With DFT (r2SCAN), we obtain for La2MgNi4Si3 (P-4m2) an interband ε2 (3 eV) of 10 and an interband ε2 (5 eV) of 9.2.
Calculations on Ce₂Ni₁₂P₇ (No. 174) with DFT (r2SCAN) yield an electrons per atom (filled shells, Ce 5d) of 2.8, a band centre from the Fermi level (filled shells, Ce 5d) of -3.64 eV, an electrons per atom (filled shells, Ce 4f) of 1.1, a band centre from the Fermi level (filled shells, Ce 4f) of -0.85 eV, an electrons per atom (filled shells, Ni 3d) of 8.8 and a band centre from the Fermi level (filled shells, Ni 3d) of -2.39 eV.